Calculated properties

| Formula | Case | Method | Remark | Cl Bader charge (ground state) [e] |
|---|---|---|---|---|
| Si(100)-(2×1), with one H on each dimer atom | Cl atom (in Cl2Sb; bonded to Sb; one of 2 alike) of the adsorbed product of the step Si-H* + SbCl3 → Si-SbCl2* + HCl, coverage 0.85 per nm² | r²SCAN on r²SCAN+rVV10 geometries | the product may have lower forms | -0.56 |